Simulation summary

Sb on Se's site in free-standing monolayer 2H-WSe2 by r2SCAN+rVV10 (remark: a lower bound, as the guest's own compounds aren't counted; not checked against measurements) → E_form (neutral, W-rich, solid Sb reservoir) 1.56 eV, E_form (neutral, Se-rich, solid Sb reservoir) 2.37 eV
F_Se point defect in a free-standing Cairo-pentagonal PdSe₂ monolayer by r2SCAN+rVV10 (remark: not checked against measurements) → neutral defect formation energy referenced to F₂ gas and solid Se -0.88 eV